AuBS₂ (I4̄2d, no. 122) | r²SCAN | net magnetization: 0.0 μ_B/atom